Simulation summary

tetragonal Ga2ZnSiO6 (I4/m); r2SCAN+D3(BJ); mean atomic volume: 10.1 Å^3/atom
tetragonal Au5Ag3 (I4/mmm), +1% (110) biaxial strain; GGA-PBEsol; mean atomic volume: 16.9 Å^3/atom
orthorhombic PbAu4GeP4 (Amm2); GGA-PBE; mean atomic volume: 20.9 Å^3/atom
WMo3S6Se2 (P3m1), +2% biaxial strain in the (0001) plane; PBE+D3(BJ); mean atomic volume: 18.4 Å^3/atom